First-principles data

SevenNet-0 (machine-learned potential) predicts that CdZnO2 [P3m1] has a volume of 14.6 Å³/atom.

AM05 predicts that V4Co3Ni5Sn4 [P-43m] (remark: doubtful: it includes the strain energy of another functional's geometry) has a formation energy of -0.13 eV/atom.

LDA gives an atomically thin sheet of Sb4Se3S3 a mean distance to the nearest neighbour of 2.595 Å, a height between the outermost atoms of 10.62 Å, a lattice constant a of 3.874 Å, a lattice constant b of 10.90 Å and a mean distance from S to its 2 nearest neighbours of 2.611 Å.

LDA gives the (001) surface of Co2Al5 [C2/m] (17.8 Å film) a mean distance to the nearest neighbour of 2.420 Å, a distance between the film's outermost nuclei of 17.36 Å and a shortest distance between two atoms of 2.381 Å.